Calculations on antipolar orthorhombic (Pbca) HfO2 with Mg on 3.12% of the cation sites and Ta on 6.25% of the cation sites (stress-free, one quasi-random Hf29Ta2MgO64 cell) with HSE06 on r2SCAN+rVV10 geometries (remark: not checked against measurements) yield a calculated electronic band gap (counting any defect levels) of 5.3 eV.
Calculations on the P21/c monoclinic phase of HfO2 with Mg dopants on 3.12% of cation sites and Nb co-dopants on 6.25% (fully relaxed, single Hf29Nb2MgO64 SQS) with GGA-PBEsol (remark: not checked against measurements) yield a calculated electronic band gap (counting any defect levels) of 3.0 eV.
With r2SCAN+rVV10, we obtain for polar Pca2₁ HfO2 containing Gd on 12.5% of cation sites together with compensating O-site vacancies on 3.12% of O sites (Hf28Gd4O62 SQS supercell, one configuration, matched to the polar phase's (111) plane at +2% biaxial strain, own lowest-energy orientation) (remark: not checked against measurements; 4f levels left out) a calculated electronic band gap (counting any defect levels) of 4.2 eV.
Calculations on the AbBcA BaCcB configuration of double-layer In2S3 (α-In2Se3 structure type, outer cations tetrahedral, inner cations octahedral) (under a normal load of 1 GPa, stacking sequence read from the bottom, uppercase = anion) with rev-vdW-DF2 (remark: not checked against measurements; a layer's own planes slip at some shifts, so it may keep its form only by symmetry) yield a calculated electronic band gap of 0.8 eV.
Calculations on wurtzite GaN with 12.5% Mg and 12.5% Sn on the cation sublattice (fully relaxed, single Ga36Mg6Sn6N48 SQS) with GGA-PBEsol (remark: the same calculation in HSE06 missed its lab check) yield a calculated electronic band gap (counting any defect levels) of 0.8 eV.
Calculations on wurtzite ZnO doped with 8.33% Cd on the cation sites ((0001)-oriented film at 0% biaxial strain, single Zn44Cd4O48 special quasirandom structure, lowest unconstrained polarization-switching path found for 48 formula units) with HSE06 on r2SCAN+rVV10 geometries yield a calculated electronic band gap (at the transition state) of 2.4 eV.
With r2SCAN meta-GGA, we obtain for rs-AlN with 4.17 cation% Sr and 4.17 cation% Ti (fully relaxed, single Al44Sr2Ti2N48 SQS) (remark: the same calculation in HSE06 missed its lab check) a calculated electronic band gap (counting any defect levels) of 1.8 eV.
Calculations on cation-codoped polar orthorhombic Hf0.5Zr0.5O2 containing La (6.25% of cation sites) and Ta (6.25% of cation sites) ((001) film, +2% biaxial strain, Hf14Zr14La2Ta2O64 SQS cell, homogeneous polarization switching via Pbcm with O crossing the cation planes) with HSE06 on r2SCAN+rVV10 geometries yield a calculated electronic band gap (at the transition state) of 5.0 eV.
With GGA-PBEsol, we obtain for Mg-doped rocksalt AlN with 18.8% cation substitution and charge-compensating vacancies on 6.25% of the nitrogen sites (fully relaxed, single Al39Mg9N45 SQS) (remark: the same calculation in HSE06 missed its lab check) a calculated electronic band gap (counting any defect levels) of 1.6 eV.
Calculations on cerium-doped wurtzite ZnO (4.17% of the cation sites) with 4.17% compensating cation vacancies (fully relaxed, single Zn44Ce2O48 SQS) with HSE06 on r2SCAN+rVV10 geometries (remark: this method missed its lab check) yield a calculated electronic band gap (counting any defect levels) of 2.7 eV.
Calculations on yttrium and vanadium co-doped HfO2, antipolar orthorhombic phase (Pbca), at 3.12% and 3.12% of cation sites, respectively (fully relaxed, single Hf30YVO64 SQS) with GGA-PBEsol (remark: not checked against measurements) yield a calculated electronic band gap (counting any defect levels) of 1.8 eV.
With HSE06 on r2SCAN+rVV10 geometries, we obtain for wurtzite AlN with 16.7% Mg and 16.7% Hf on the cation sublattice ((0001) film, -1% biaxial strain, Al32Mg8Hf8N48 SQS cell, homogeneous polarization switching via the h-BN-like structure) a calculated electronic band gap (at the transition state) of 1.9 eV.
Calculations on a perovskite SrZrO3 supercell of 8 formula units with 1 Zr replaced by Y and another 1 by Nb (space group P-1, lowest-energy configuration sampled, fully relaxed at zero pressure) with r2SCAN+rVV10 (remark: not checked against measurements) yield a calculated electronic band gap of 3.3 eV.
With HSE06 on r2SCAN+rVV10 geometries, we obtain for perovskite CaTiO3 with 1 Ti replaced by In and 1 O by F in a supercell of 8 formula units (lowest in energy of the arrangements tried, cell shape and volume relaxed, space group P1) (remark: not checked against measurements) a calculated electronic band gap of 3.9 eV.
Calculations on Sr/Sn co-substituted GaN in the layered hexagonal phase, kept flat, with cation-site fractions of 12.5% and 12.5%, respectively (fully relaxed, single Ga36Sr6Sn6N48 SQS) with GGA-PBEsol (remark: the same calculation in HSE06 missed its lab check) yield a calculated electronic band gap (counting any defect levels) of 0.2 eV.
With r2SCAN meta-GGA, we obtain for rs-ZnO with 8.33% La and 4.17% charge-compensating vacancies on the cation sites (fully relaxed, single Zn42La4O48 SQS) (remark: the same calculation in HSE06 missed its lab check) a calculated electronic band gap (counting any defect levels) of 1.9 eV.
Calculations on a bilayer of GaSe-type Ga2SSe (Se-Ga-Ga-S from the bottom) on GaS in AbbA CbbC stacking (sites labeled bottom to top, uppercase for anions and lowercase for cations, strained to the same lattice parameter) with rev-vdW-DF2 (remark: not checked against measurements) yield a calculated electronic band gap of 1.7 eV.
With HSE06 on r2SCAN+rVV10 geometries, we obtain for Sn-substituted Pca2₁ ZrO2, 6.25% of cation sites (Zr30Sn2O64 SQS supercell, one configuration, matched to the polar phase's (001) plane at -2% biaxial strain, own lowest-energy orientation) (remark: not checked against measurements) a calculated electronic band gap (counting any defect levels) of 5.3 eV.
With HSE06 on r2SCAN+rVV10 geometries, we obtain for anatase TiO2 with 1 La for Ti and 1 V for Ti in 16 formula units (lowest arrangement found, stress-free, space group P1) (remark: not checked against measurements) a calculated electronic band gap of 3.5 eV.
With r2SCAN+rVV10, we obtain for Sb-doped rocksalt AlN with 8.33% of the cation sites substituted (fully relaxed, single Al44Sb4N48 SQS) (remark: the same calculation in HSE06 missed its lab check) a calculated electronic band gap (counting any defect levels) of 2.0 eV.
Calculations on aluminum and tantalum co-doped HfO2, antipolar orthorhombic phase (Pbca), at 6.25% and 6.25% of cation sites, respectively (Hf28Al2Ta2O64 SQS supercell, one configuration, matched to the polar phase's (001) plane at -2% biaxial strain, own lowest-energy orientation) with GGA-PBEsol (remark: not checked against measurements) yield a calculated electronic band gap (counting any defect levels) of 3.6 eV.
Calculations on rs-GaN with 16.7 cation% Ca and 8.33 cation% Nb (fully relaxed, single Ga36Ca8Nb4N48 SQS) with HSE06 on r2SCAN+rVV10 geometries (remark: this method missed its lab check) yield a calculated electronic band gap (counting any defect levels) of 2.7 eV.
Calculations on wurtzite GaN with Sr on 8.33% of the cation sites and Hf on 8.33% of the cation sites (stress-free, one quasi-random Ga40Sr4Hf4N48 cell) with HSE06 on r2SCAN+rVV10 geometries (remark: this method missed its lab check) yield a calculated electronic band gap (counting any defect levels) of 2.6 eV.
With GGA-PBEsol, we obtain for GaN:As (wurtzite, 4.17% of anion sites substituted) (variable-cell relaxation to zero stress, Ga48N46As2 supercell) (remark: the same calculation in HSE06 missed its lab check) a calculated electronic band gap (counting any defect levels) of 1.3 eV.